Simulation summary

## In2Ge2O7 (P43212), on the lattice of Y2Ge2O7
DFT-r2SCAN results
mean nearest-neighbour (NN) spacing: 1.858 Å
average of the 7 shortest interatomic distances from the In site: 2.323 Å